Computed values

| crystal | case | functional | remark | change in the ideal tensile strength from the clean boundary's [%] |
|---|---|---|---|---|
| interstitial P at the Σ7 (321)[-111] symmetric tilt grain boundary in bcc W | phosphorus at an areal density of one atom per 0.38 nm² of interface, tensile loading normal to the interface at 0 K, no transverse strain allowed, 60-site bicrystal with a minimum width of 5.5 Å and interfaces 13 Å apart | r2SCAN meta-GGA | not checked against measurements; too small to tell from the scatter between runs | -7.6 |
| Si substituting for Mo at the Σ5 (310)[001] symmetric tilt grain boundary in bcc Mo | silicon at an areal density of one atom per 0.31 nm² of interface, tensile loading normal to the interface at 0 K, no transverse strain allowed, 52-site bicrystal with a minimum width of 5.2 Å and interfaces 13 Å apart | RPBE | not checked against measurements; too small to tell from the scatter between runs | -3.5 |